DFT results

We ran LAK on r²SCAN geometries on a Ga atom (bonded to 4 O; 3.65 Å from the defect) at an O vacancy (charge 0; the missing O was bonded to 2 In, 1 Ga and 1 Zn; nearest metals In at 1.7 Å, Ga at 1.8 Å, Zn at 2.2 Å, In at 2.4 Å and In at 3.4 Å) in a-In–Ga–Zn–O with cation ratio In:Ga:Zn = 3:2:1 (remark: such values missed their lab check; a learned potential made the glass) and found that its ⁷¹Ga quadrupolar coupling constant C_Q is 9.1 MHz. We ran transition-state theory on PBEsol with r²SCAN+rVV10's prefactor on a single silver adatom on copper (110) subjected to 3% in-plane biaxial compression (remark: not checked against measurements) and found that its hop frequency per pathway in the second easiest direction at 25 °C is 0.00038 s⁻¹, its hop frequency per pathway in the second easiest direction at 100 °C is 0.59 s⁻¹, its hop frequency per pathway in the second easiest direction at 250 °C is 2600 s⁻¹ and its hop frequency per pathway in the second easiest direction at 400 °C is 270000 s⁻¹.